DFT results

Compound	Symmetry	Case	Functional	Result
V4CN	P-3m1	-	BEEF-vdW	lowest optical-branch frequency at the BZ center (negative for an imaginary mode) 102.7 cm⁻¹
Rb3Al2GaBi3H3	R3	-	SevenNet-0+D3(BJ) (machine-learned potential)	lowest optical-branch frequency at the BZ center (negative for an imaginary mode) 43.21 cm⁻¹
germanium ditelluride (GeTe2)	No. 14	under 3 GPa pressure	r²SCAN+D3(BJ)	lowest optical-branch frequency at the BZ center (negative for an imaginary mode) 32.73 cm⁻¹
Fe2Pd2Al	R-3m	-	HSE06 hybrid DFT	lowest optical-branch frequency at the BZ center (negative for an imaginary mode) 87.84 cm⁻¹
Bi1 Rb2 Te4 Y1	No. 10	-	r2SCAN meta-GGA	lowest optical-branch frequency at the BZ center (negative for an imaginary mode) 37.70 cm⁻¹; mean electronic dielectric constant ε∞ 7.392; long-wavelength index of refraction (isotropic average) 2.719
Al2 N7 Sc2 Y3	No. 166	-	r2SCAN meta-GGA	lowest optical-branch frequency at the BZ center (negative for an imaginary mode) 75.53 cm⁻¹; mean κ_lat (T = 300 K) 4.642 W/mK; phonon thermal conductivity κph in the plane normal to c at 300 K 4.454 W/mK; lattice contribution to the c-axis thermal conductivity at 300 K 5.019 W/mK; mean κ_lat of the monoisotopic crystal at T = 300 K 4.643 W/mK
Ni1 Si1 Zr1	No. 186	-	PET-OMat-S (machine-learned potential)	lowest optical-branch frequency at the BZ center (negative for an imaginary mode) 146.0 cm⁻¹
ordered In0.8Ga0.2Sb	No. 44	(001) plane strained biaxially by +1.2%	r2SCAN meta-GGA	lowest optical-branch frequency at the BZ center (negative for an imaginary mode) 38.75 cm⁻¹
Al1 C2 Ta2 Zr1	No. 186	-	DFT (PBEsol)	lowest optical-branch frequency at the BZ center (negative for an imaginary mode) 50.19 cm⁻¹; phonon-limited in-plane resistivity ρab at 300 K 20.86 μΩ-cm; phonon-induced electrical resistivity in the c direction at 300 K 43.59 μΩ-cm; dimensionless electron–phonon coupling λel-ph 0.283; mean free path of electrons at 300 K 8.610 nm
LiZrRuP	F-43m	-	DFT (PBEsol)	lowest optical-branch frequency at the BZ center (negative for an imaginary mode) 215.4 cm⁻¹; mean κ_lat (T = 300 K) 8.494 W/mK; mean κ_lat of the monoisotopic crystal at T = 300 K 8.706 W/mK
lithium hexachlorohafnate (Li2HfCl6)	No. 148	-	HSE06+D3	lowest optical-branch frequency at the BZ center (negative for an imaginary mode) 86.29 cm⁻¹
Ga3 Mg2 Ni1	No. 25	-	PET-OMat-S (machine-learned potential)	lowest optical-branch frequency at the BZ center (negative for an imaginary mode) 41.95 cm⁻¹
tellurobismuthite (bismuth(III) telluride)	-	ε_[1-100] = -2.4%, uniaxial	r²SCAN+D3(BJ)	lowest optical-branch frequency at the BZ center (negative for an imaginary mode) 38.55 cm⁻¹
Ga4Al2P3As3	P-4m2	+4.5% uniaxial strain along [100]	DFT (PBEsol)	lowest optical-branch frequency at the BZ center (negative for an imaginary mode) 57.65 cm⁻¹
Cu1 F6 Ge1	No. 2	biaxially strained by -1.5% in the (001) plane, cell otherwise fixed	DFT (PBEsol)	lowest optical-branch frequency at the BZ center (negative for an imaginary mode) 113.3 cm⁻¹
Br4 Ga1 I2 Mg1 Tl1	No. 5	-	r2SCAN meta-GGA	lowest optical-branch frequency at the BZ center (negative for an imaginary mode) 30.93 cm⁻¹; mean electronic dielectric constant ε∞ 4.048; long-wavelength index of refraction (isotropic average) 2.012
Ca2CuO3	Immm	-2% biaxial strain in the (100) plane	DFT (PBEsol)	lowest optical-branch frequency at the BZ center (negative for an imaginary mode) 169.6 cm⁻¹
ordered GeS0.5Te0.5	No. 160	under 2 GPa pressure	rVV10	lowest optical-branch frequency at the BZ center (negative for an imaginary mode) 61.48 cm⁻¹
I4 Sc2 Se1	No. 139	-	DFT (PBEsol)	lowest optical-branch frequency at the BZ center (negative for an imaginary mode) -100.0 cm⁻¹
Cs1 F4 Tl1 Zn1	No. 107	-	DFT (PBEsol)	lowest optical-branch frequency at the BZ center (negative for an imaginary mode) 32.50 cm⁻¹; mean electronic dielectric constant ε∞ 2.968; long-wavelength index of refraction (isotropic average) 1.723; birefringence (ne − no) -0.045
copper zinc tin sulfide (Cu2ZnSnS4)	No. 111	(001) plane strained biaxially by -3.6%	DFT-LDA	lowest optical-branch frequency at the BZ center (negative for an imaginary mode) 61.71 cm⁻¹
rock-salt SnSe	Fm-3m	+2.4% uniaxial strain along [110]	PET-OMAD-S (machine-learned potential)	lowest optical-branch frequency at the BZ center (negative for an imaginary mode) -28.96 cm⁻¹
ordered Sr0.75Ca0.25H2	No. 139	-	SevenNet-0 (machine-learned potential)	lowest optical-branch frequency at the BZ center (negative for an imaginary mode) 105.2 cm⁻¹
ordered In0.6Ga0.2Al0.2P	No. 160	-	r2SCAN meta-GGA	lowest optical-branch frequency at the BZ center (negative for an imaginary mode) 43.80 cm⁻¹; mean κ_lat (T = 300 K) 28.01 W/mK; phonon thermal conductivity κph in the plane normal to c at 300 K 32.05 W/mK; lattice contribution to the c-axis thermal conductivity at 300 K 19.92 W/mK; mean κ_lat of the monoisotopic crystal at T = 300 K 28.31 W/mK
ZnCd3Te3S	Cm	-	PET-MAD-S 1.6 (machine-learned potential)	lowest optical-branch frequency at the BZ center (negative for an imaginary mode) 42.10 cm⁻¹
Tl3Ga3SeS2Te3	P1	at 3 GPa	PET-OMAD-S+D3(BJ) (machine-learned potential)	lowest optical-branch frequency at the BZ center (negative for an imaginary mode) 31.89 cm⁻¹
Hf1 Lu1 N1	No. 187	-	r2SCAN meta-GGA	lowest optical-branch frequency at the BZ center (negative for an imaginary mode) 53.33 cm⁻¹
HfSe2	Pnma	-	PET-MAD-S 1.6+D3(BJ) (machine-learned potential)	lowest optical-branch frequency at the BZ center (negative for an imaginary mode) 24.17 cm⁻¹
KAuS2	Pmmm	-	r2SCAN meta-GGA	lowest optical-branch frequency at the BZ center (negative for an imaginary mode) 80.84 cm⁻¹; mean κ_lat (T = 300 K) 3.051 W/mK; mean κ_lat of the monoisotopic crystal at T = 300 K 3.078 W/mK
Ti3TaO7	C2221	-	SevenNet-l3i5 (machine-learned potential)	lowest optical-branch frequency at the BZ center (negative for an imaginary mode) -176.3 cm⁻¹
Ag1 Cd1 Zn1	No. 187	-	r2SCAN meta-GGA	lowest optical-branch frequency at the BZ center (negative for an imaginary mode) 13.53 cm⁻¹
Zr2Ti2PbAs	I4mm	-	r2SCAN meta-GGA	lowest optical-branch frequency at the BZ center (negative for an imaginary mode) 91.12 cm⁻¹